When the Si interstitial in MgZnSe2 [No. 115] (atomically ordered alloy) is calculated with HSE06, the r_min(Si–Se), charge state q = +2 is 2.46 Å, the r_min(Si–Se), charge state q = +1 is 2.38 Å, the r_min(Si–Zn), charge state q = 0 is 2.28 Å and the r_min(Si–Zn), charge state q = -2 is 2.30 Å.